Computed values

Al<sub>4</sub>Co (space group R-3m) was studied in PBEsol, where its transverse speed of sound in a polycrystal equals 3.737 km/s and its elastic Debye temperature equals 508.8 K.